Calculated properties

1. Ru(0001), with a quarter layer of O in hcp hollows (2×2), surface Ru atom (bonded to O and 9 Ru, and to N of the adsorbate; 0.9 Å below the adsorbate-free surface's top heavy atom; one of 2 alike) beside intact adsorbed Ti(NMe2)4, coverage 0.99 per nm²: r2SCAN on r2SCAN+rVV10 geometries Q_Bader of Ru (ground state) 0.30 e, q_Bader(Ru) with the core hole (hole charge included) 0.00 e
2. amorphous Si3N4 slab with NH2 and NH densities of 4.3 and 4.3 nm⁻² bearing the N-MoO2Br* species left when MoO2Br2 reacts with N-H* and gives off HBr, reaction MoO2Br* + H2 → MoHOBr(OH)*, 1.16 nm² of surface per supercell: ωB97M-V//r2SCAN+rVV10 (remark: not checked against measurements; a lower path may exist; its edge-sharing tetrahedra may be unusually reactive; one patch of a glass that a learned potential made; the precursor's own reaction is doubtful; the slab has a lower form) energy barrier with respect to the adsorbed state 2.12 eV, ETS relative to the separated reactants 2.00 eV
3. polar o-phase (Pca21) HfO2 (011) film with 8 layers of metal ions and vacuum on both sides, c as the polar axis, biaxial strain of -1.5%, OH⁻/H⁺ adsorbed on the positive/negative polar surfaces, 1 each per 36 Å²: one-shot HSE06 on r2SCAN+rVV10 orbitals and geometries (remark: not checked against measurements; rough, as the bare film leaves this phase) H2O adsorption energy per pair of charges placed on the faces, relative to the clean slab (negative if exothermic) -0.757 eV
4. IGZO [P2/m, no. 10], O-H pair (O_i–H_i), cation-ordered structure, total magnetic moment 1 μB for q = +2 and 0 μB for q = +1, metastable configuration at q = +1: DD-r2SCAN (remark: the pair isn't bound at some charges; one vibration describes it poorly; such values missed their lab check) ħω_eff, charge state q = +2, along the +2/+1 configuration coordinate 43 meV, Huang-Rhys parameter for charge state +1, from the relaxed geometry of charge state +2 35, ħω_eff, charge state q = +1, along the +2/+1 configuration coordinate 44 meV, emission linewidth at 0 K for electron capture by the +2 charge state 0.47 eV
5. gas-phase ion-pair formation e⁻ + BMe2(OCH2CF3) → BMe(OCH2CF3)⁺ + CH3⁻ + e⁻: B2GP-PLYP-D3(BJ)//ωB97X-D3(BJ) (remark: not checked against measurements) reaction threshold energy from thermochemistry at 0 K 10.45 eV
6. gaseous CF3CHCHC(CF3)O, 10 Pa in 100 Pa of N2: unimolecular rate theory on PBE0-D3(BJ) (remark: the same calculation in ωB97M-V missed its lab check on main-group rates; faster routes may be missing) log10 of the upper limit to the total single-step unimolecular decomposition rate in s⁻¹ at 100 °C -21.9, log10 of the upper limit to the total single-step unimolecular decomposition rate in s⁻¹ at 200 °C -12.9, log10 of the upper limit to the total single-step unimolecular decomposition rate in s⁻¹ at 300 °C -7.1, log10 of the upper limit to the total single-step unimolecular decomposition rate in s⁻¹ at 400 °C -3.0, T at which k_uni,max = 0.01 s⁻¹ (upper bound, all one-step unimolecular decomposition channels) 430 °C
7. ScAl [Pm-3m], Cl trapped at a vacancy of Sc, Cl next to 1 Al and 4 Sc, one Al atom moved from its own site to a site of Sc, including the vacancy's formation, Cl taken from HCl with release of H2, removed Sc referred to the pure element: PBEsol on rescaled r2SCAN geometries (remark: not checked against measurements) heat of solution without zero-point correction 1.89 eV, energy of dissolution (r2SCAN ZPVE included) 1.89 eV
8. non-crystalline In–Ga–Zn oxide with [In]:[Ga]:[Zn] = 2:3:1, O atom (bonded to 1 In, 1 Ga and 2 Zn; to 1 In, 1 Ga and 1 Zn without the defect; 2.85 Å from the defect) at an O vacancy (charge +2; the missing O was bonded to 2 Ga and 1 Zn; nearest metals Zn at 1.6 Å, Ga at 2.4 Å, Ga at 2.7 Å, Zn at 3.5 Å and Ga at 3.5 Å): DFT (r2SCAN) (remark: such values missed their lab check; a learned potential made the glass) C_Q(¹⁷O) -1.46 MHz, electric field gradient asymmetry parameter 0.65
9. the gas-phase reaction Si(CH3)3(OCH(CH2N(CH3)2)(CH3)) → CH3CHCHN(CH3)CH3 + Si(CH3)3(OH): PBE0-D3(BJ) (remark: the same calculation in ωB97M-V missed its lab check on main-group barriers) single-step activation enthalpy at 298 K 253.4 kJ mol⁻¹, activation entropy at 298 K and 1 bar (one step) 16 J/(mol K)
10. Si(100)-(2×1), with one H on each dimer atom, carrying the product of Mo(CO)6 → Mo(CO)5* + CO, H2 adsorbed, 1.18 nm² cell: r2SCAN+rVV10 Δμ per cell on adsorption (positive for positive end outward) -0.01 e Å, shift in the adsorption energy due to zero-point vibrations 0.03 eV, harmonic entropy change of adsorption, ΔS_ads(250 °C, 1 bar) -58 J/(mol K)
11. tungsten [Im-3m, no. 229], He diffusing interstitially, rate-limiting transition state for 3D diffusion, He adjacent to 3 W: DFT (r2SCAN) lower vibrational energy ħω of He perpendicular to the migration path (host atoms fixed) 76 meV, upper local-mode energy ħω_⊥ of helium transverse to the path (frozen host) 88 meV
12. amorphous Ta2O5 with 4.7 OH/nm², reaction O-H* + Hf(MeCp)2Me(OMe) → O-Hf(MeCp)2(OMe)* + CH4 (Hf(MeCp)2Me(OMe) = methoxo(methyl)bis(methylcyclopentadienyl)hafnium), 1.27 nm² of surface per supercell: r2SCAN+rVV10 (remark: not checked against measurements; one patch of a glass that a learned potential made; the slab has a lower form) E(adsorbed products) − E(separated reactants) -3.29 eV, reaction energy to the fully separated products, referenced to the separated reactants -3.06 eV, desorption energy of the gaseous by-product 0.22 eV